{"compound": "ScNa2SbSe4", "space_group": "P2/m, monoclinic", "method": "DD-r2SCANH", "calculated smallest direct gap [eV]": 2.039}
{"compound": "TaFeSr2O6", "space_group": "Fm-3m, cubic", "method": "HSE", "remark": "doubtful: it includes the strain energy of another functional's geometry", "energy of formation [eV/atom]": -2.8}
{"compound": "Cd5FeZr6", "space_group": "Immm, orthorhombic", "system": "pressure: 6 GPa", "method": "r²SCAN", "lattice constant a [Å]": 4.781, "lattice constant b [Å]": 6.950, "lattice constant c [Å]": 14.15, "density [g/cm³]": 8.229, "mean distance to the nearest neighbour [Å]": 2.811, "shortest distance from Zr to its first shell of neighbours [Å]": 2.657}
{"compound": "SbSe2", "space_group": "C2/m, monoclinic", "method": "DD-RSH-CAM", "calculated band gap [eV]": 1.1}
{"compound": "Cu2YbBaSe2F2", "space_group": "P4mm, tetragonal", "system": "cell parameters taken from BaEuCu2Se2F2", "method": "GGA-PBEsol", "remark": "doubtful: the pseudopotential, basis or grid may have caused an error", "mean distance from the Yb site to its 4 nearest neighbours [Å]": 2.299}
{"compound": "Cu4ZrMg2Ge", "space_group": "P4/mmm, tetragonal", "method": "HSE", "bulk modulus [GPa]": 87}
{"compound": "Al2PtRu", "space_group": "Fmm2, orthorhombic", "method": "mBEEF", "density of states within about 0.4 eV of the Fermi level [states/eV per atom]": 0.225}
{"compound": "Mn5Ir", "space_group": "Cmmm", "method": "r²SCAN", "energy of formation [eV/atom]": -0.2}
{"compound": "CaMnO3", "space_group": "Cmcm", "measured": "CaMnO3 (orthorhombic perovskite, Pnma): ordered moment 2.75 μB (for Mn)", "method": "PBEsol+SOC", "largest spin moment on one atom [μB]": 2.549, "largest orbital moment on one atom, in size [μB]": 0.031}
{"compound": "Cs2GeClBr3", "space_group": "Immm, orthorhombic", "system": "(001) plane strained biaxially by -1%", "method": "HSE", "mean electron mass [m_e]": 0.19}
{"compound": "tetragonal silicon disulfide", "space_group": "I-42d, tetragonal", "system": "pressure: 6 GPa", "method": "DD-PBE0", "calculated smallest direct gap [eV]": 3.658}
{"compound": "Sr3SiSe", "space_group": "Imma, orthorhombic", "method": "GGA-PBEsol", "energy of formation [eV/atom]": -0.9}
{"compound": "Cu2Y2Li", "space_group": "P4/mbm, tetragonal", "system": "pressure: 2 GPa", "method": "r2SCAN+rVV10", "volume [Å³/atom]": 20}
{"compound": "SnHgLi2SSe3", "space_group": "Cm, monoclinic", "method": "HSE", "calculated band gap [eV]": 1.9}
{"compound": "CoWGe", "space_group": "Pnma, orthorhombic", "method": "PET-OMat-S (machine-learned potential)", "bulk modulus [GPa]": 230}
{"compound": "Al8PtCoMo2", "space_group": "R3, rhombohedral", "system": "(10-10)-plane biaxial strain: -4.5%, cell clamped out of plane", "method": "r²SCAN", "remark": "doubtful", "energy relative to the unstrained cell [meV/atom]": 78.52}
{"compound": "Hf3S5Te", "space_group": "P3m1", "system": "+3.6% biaxial strain in the (0001) plane, other dimensions held", "method": "vdW-DF-cx", "calculated band gap [eV]": 0.0}
{"compound": "ZnCu2Ca2", "space_group": "Immm, orthorhombic", "system": "cell parameters taken from Ca2Ru2Zn", "method": "HSE", "density of states within about 0.2 eV of the Fermi level [states/eV per atom]": 0.476}
{"compound": "Lu6TeO12", "space_group": "R-3, rhombohedral", "method": "HSE12", "calculated smallest direct gap [eV]": 5.251}
{"compound": "Rh2CrCa", "space_group": "P4/mmm, tetragonal", "system": "pressure: 9 GPa", "method": "WC", "net moment [μB/atom]": 0.5}
{"compound": "Zr2Si3C2Ge3", "space_group": "R3m, rhombohedral", "method": "MS2", "density of states within about 0.2 eV of the Fermi level [states/eV per atom]": 0.533}
{"compound": "AlZnTi", "space_group": "P6_3/mmc, hexagonal", "system": "uniaxial [1-100] strain of +1%", "method": "r²SCAN", "remark": "doubtful", "density of states within about 0.2 eV of the Fermi level [states/eV per atom]": 0.478}
{"compound": "Ga5N2P2As", "space_group": "Imm2, orthorhombic", "system": "uniaxial [010] strain of +1%", "method": "evGW@r2SCAN", "calculated smallest direct gap [eV]": 1.612}
{"compound": "CdMo2C", "space_group": "R3m, rhombohedral", "method": "PET-OMAD-S (machine-learned potential)", "remark": "without LO-TO splitting", "top optical phonon [cm-1]": 629}